DFT results

orthorhombic Ba₂CdO₃ [No. 44] by r2SCAN+rVV10 => mean atomic volume 19 Å^3/atom
trigonal InGaS₃ (0001) [No. 159] by r2SCAN+rVV10 (remark: may be polar) => surface energy γ 0.2 J/m^2
Sc2HfN3 [Immm] by r2SCAN => density 7.53 g/cc, energy relative to competing phases -3 meV atom⁻¹, cohesion energy 6.96 eV per atom, total DOS at the Fermi energy 0.18 per eV per atom
triclinic LiY₇Cu₁₆O₃₂ [No. 1] by HSE06 => density 6.00 g/cc, energy relative to competing phases 64 meV atom⁻¹